First-principles data

α-cristobalite SiO2(101) with 4.9 single silanols per nm², reaction O-SiMe2(NMe2)* + NH2 → O-SiMe2(NMeCH2)* + NH3 (hydrogen abstraction by a radical; following O-H* + SiMe2(NMe2)2 → O-SiMe2(NMe2)* + HNMe2; the grafted Si is bonded to one O of the surface), 1.63 nm² cell by ωB97M-V//r2SCAN+rVV10 with a CCSD(T) cluster correction (remark: not checked against measurements) => adsorption energy before reaction, E(adsorbed) − E(separated) -0.06 eV, ΔE_rxn from the separated reactants to the separated products -0.56 eV, E_rxn with the gaseous product still adsorbed, relative to the separated reactants -0.71 eV, energy of desorption of the gaseous product 0.15 eV
otherwise H-terminated Si(110), reaction Ga(CH3)3(g) → Ga(CH3)2* + CH3* (dissociative adsorption) at two top atoms that surface each other across a trough (bare Si and bare Si), cell cross-section 1.25 nm² parallel to the surface by rev-vdW-DF2//r2SCAN+rVV10 (remark: not checked against measurements) => adsorption energy before reaction, E(adsorbed) − E(separated) -0.42 eV, energy change on going from the separated reactants to the product -2.80 eV
clean germanium (001) surface with a 2×1 reconstruction, reaction PH3(g) → PH2* + H* (dissociative adsorption; PH2 goes to the Ge atom and H to the Sn atom) at the two atoms of one dimer (bare Ge and bare Sn), cell cross-section 2.56 nm² parallel to the surface by rev-vdW-DF2//r2SCAN+rVV10 (remark: not checked against measurements) => adsorption energy before reaction, E(adsorbed) − E(separated) -0.86 eV, energy change on going from the separated reactants to the product -0.84 eV
Si0.5Ge0.5(100)(2×1) with two H per dimer (one on each atom), etch step (*Ge)(*GeH)(*Si)SiH + HF(g) → (*Ge)(*GeH)SiHF + *SiH (HF breaking the Si-Si back bond), 1.22 nm² surface cell, reaction at Si breaking its 2.36 Å bond, initial-state bond distances 1.49 Å (H), 2.36 Å (Si), 2.40 Å (Ge) and 2.45 Å (Ge) by HSE06-D3(BJ)//r2SCAN+rVV10 with a ωB97M-V cluster correction (remark: not checked against measurements; one random arrangement of the alloy) => E_ads = E(surface + reactant) − E(surface) − E(reactant) -0.19 eV, E_rxn (product minus isolated reactants) -0.65 eV
hydrogen-terminated germanium (110) with one Ge-H bond per top-layer atom, etch step (*Ge)(*GeH)2GeF + H2O(g) → (*Ge)(*GeH)GeF(OH) + *GeH2 (H2O breaking the Ge-Ge chain bond), computational cell spanning 1.36 nm² in the surface plane by RPBE//r2SCAN+rVV10 (remark: not checked against measurements) => E_ads = E(surface + reactant) − E(surface) − E(reactant) -0.06 eV, E_rxn (product minus isolated reactants) 1.36 eV
α-AlF3 (01-12) surface with one additional AlF3 unit on it, ligand transfer F* + BBr3 → Br* + BFBr2, which hands Br to the added Al atom (originally bonded to 5 F), simulation cell with a 1.92 nm² cross-section parallel to the surface by ωB97M-V//r2SCAN+rVV10 (remark: not checked against measurements) => E_ads of the reactant prior to reaction (more negative = stronger binding) -0.73 eV, ΔE_rxn (separated reactants → separated products) -0.39 eV, energy change from the separated reactants to the products as adsorbed, desorption not included -1.11 eV, ΔE_des of the gaseous product 0.72 eV
otherwise hydrogen-terminated 4H-SiC(000-1) surface, reaction H(g) + F* → HF(g) (abstraction by a radical) at a surface C atom, hydrogen attached to an adjacent carbon atom, in-plane cell area 0.98 nm² by r2SCAN+rVV10 (remark: not checked against measurements) => E(pre-reaction complex) − E(surface) − E(gas-phase reactant) -0.08 eV, ΔE_rxn (separated reactants → separated products) -1.64 eV, net energy change for adsorption plus surface reaction, starting from separated reactants and excluding product desorption -2.10 eV, volatile by-product desorption energy 0.46 eV
β-Si3N4(0001) with 6.0 OH and 6.0 NH per nm², etch step (*N)2(*NH)Si(OH) + H2O(g) → (*N)2Si(OH)2···*NH2 (H2O adding across the Si-N back bond (to *NH), with a neighbouring group of the surface as the proton's relay), 1.50 nm² cell by RPBE//r2SCAN+rVV10 (remark: not checked against measurements; the surface is metastable, as it has a lower form) => E_ads = E(surface + reactant) − E(surface) − E(reactant) -0.23 eV, E_rxn (product minus isolated reactants) 1.66 eV
clean Si0.75Ge0.25(001)-(2×1) with a_in-plane = a_Si (ε = −1.0%), reaction PH3(g) → PH2* + H* (dissociative adsorption; PH2 goes to the Si atom and H to the Ge atom) at the two atoms of one dimer (bare Si and bare Ge), cell cross-section 2.36 nm² parallel to the surface by HSE06-D3(BJ)//r2SCAN+rVV10 (remark: not checked against measurements; one random arrangement of the alloy) => adsorption energy before reaction, E(adsorbed) − E(separated) -1.41 eV, energy change on going from the separated reactants to the product -1.94 eV
bare GaAs (001) face with the α variant of the centered 4×4 reconstruction, reaction Zn(CH3)2(g) → ZnCH3* + CH3* (dissociative adsorption; ZnCH3 goes to the Ga atom and CH3 to the As atom) at the two atoms of one dimer (bare Ga and bare As), dimer located midway along its block, lateral cell area 1.28 nm² by r2SCAN+rVV10 (remark: not checked against measurements) => adsorption energy before reaction, E(adsorbed) − E(separated) -0.47 eV, energy change on going from the separated reactants to the product -1.10 eV
surface-fluorinated monoclinic ZrO2(-111) (F coverage: 18.0 atoms/nm²), ligand transfer F* + BCl3 → Cl* + BFCl2, which hands Cl to a top Zr atom (originally bonded to 5 F and 3 O; already with 2 Cl in place of as many F), simulation cell with a 1.33 nm² cross-section parallel to the surface by RPBE//r2SCAN+rVV10 (remark: not checked against measurements; the starting surface has a lower form; the surface is metastable, as it has a lower form) => E_ads of the reactant prior to reaction (more negative = stronger binding) 0.37 eV
bare Al(111), reaction HfCl4 → HfCl3* + Cl* (dissociative adsorption), 1.10 nm² cell by r2SCAN+rVV10 (remark: not checked against measurements) => adsorption energy before reaction, E(adsorbed) − E(separated) -0.88 eV, energy change on going from the separated reactants to the product -0.56 eV